Computed values

PBEsol run on intermetallic CuZr (space group Cmcm), +2% uniaxial strain along [001] finished: calculated band gap = 0.00 eV
RPBE run on intermetallic HfNb3 (space group P2/m) finished: calculated band gap = 0.00 eV